We ran HISS on Al₂O₃/GaN(0001) interface with a nearby oxygen vacancy (4.7 Å into amorphous Al₂O₃ from interface 2 (N face, (0001̄), of GaN), site bonded to 3 Al) (remark: one site in one model; shallow levels aren't counted; includes a wider rearrangement of the stack; a lower structure may be missing) and found that its energetically favoured charge state with E_F at the top of the GaN valence band is 2 e and its favored charge state under n-type-limit conditions, E_F = E_C of GaN is 0.00 e. We ran HSE06 on a threefold-coordinated Si atom with one dangling bond and three N neighbours, near the interface between Si₃N₄ and the polar faces of GaN (1.0 Å inside the a-Si₃N₄ layer, measured from interface 2 with the N-face (0001̄) of GaN) (remark: one site in one model; shallow levels aren't counted) and found that its energetically favoured charge state with E_F at the top of the GaN valence band is 1 e and its favored charge state under n-type-limit conditions, E_F = E_C of GaN is 0.00 e. When a missing nitrogen atom near the interface of Al₀.₂₅Ga₀.₇₅N coherently grown on GaN(0001) (interface 1: Ga-polar GaN(0001) in contact with Al₀.₂₅Ga₀.₇₅N, site 6.0 Å into Al₀.₂₅Ga₀.₇₅N with 1 Al and 3 Ga neighbours) is calculated with HSE06 (remark: one site in one model; shallow levels aren't counted), the energetically favoured charge state with E_F at the top of the GaN valence band is 3 e and the favored charge state under n-type-limit conditions, E_F = E_C of GaN is 1 e. When SiO₂/GaN(11̄00) interface with a nearby oxygen vacancy (at a depth of 3.5 Å in amorphous SiO₂ from interface 2, 2-fold coordinated by Si) is calculated with HSE06 (remark: one site in one model; shallow levels aren't counted), the energetically favoured charge state with E_F at the top of the GaN valence band is 2 e and the favored charge state under n-type-limit conditions, E_F = E_C of GaN is 0.00 e. We ran r²SCAN on an N dangling bond bonded to three Ga in the Al₂SiO₅/GaN(0001) interfacial region (1.2 Å into the GaN from its (0001̄) nitrogen-face interface with Al₂SiO₅ (interface 2)) (remark: one site in one model; shallow levels aren't counted) and found that its energetically favoured charge state with E_F at the top of the GaN valence band is 0.00 e and its favored charge state under n-type-limit conditions, E_F = E_C of GaN is -1 e. When an O vacancy near the interface of HfO2 on GaN(0001) (2.5 Å into the amorphous HfO2 from interface 1, the Ga face, (0001), of GaN against HfO2, at a site bonded to 3 Hf) is calculated with HISS (remark: one site in one model; shallow levels aren't counted; the defect moves or rebonds away from this site; a lower structure may be missing), the energetically favoured charge state with E_F at the top of the GaN valence band is 2 e and the favored charge state under n-type-limit conditions, E_F = E_C of GaN is 0.00 e.